First-principles data

Si(100)-(2×1), with one Cl on each dimer atom, etch step (*Ge)(*Si)SiCl2 + Cl2(g) → (*Ge)SiCl3 + *SiCl (Cl2 breaking the Si-Si back bond; once the site has reacted with 1 Cl2; Ge in place of one of the site's Si neighbours), 1.18 nm² cell by r2SCAN+rVV10 (remark: includes the strain of a crowded layer) -> change in outward dipole moment per cell after the reaction step and removal of any gaseous product, relative to the surface before the step -0.02 e Å
α-cristobalite SiO2(101) with 4.9 single silanols per nm², reaction O-SiHCl(OH)* + H2O → O-SiH(OH)2* + HCl (co-reactant's ligand exchange; following O-H* + SiHCl3 → O-SiHCl2* + HCl and then O-SiHCl2* + H2O → O-SiHCl(OH)* + HCl; the grafted Si is bonded to one O of the surface), 1.63 nm² cell by r2SCAN+rVV10 -> change in outward dipole moment per cell from the pre-reaction to the post-reaction surface (any gaseous product removed) 0.07 e Å